Formula & Space group & Theory & Heat of formation [eV per atom] \\
\hline
CMgZr3 & Pm-3m, cubic & PET-MAD-S 1.6 (machine-learned potential) & -0.41 \\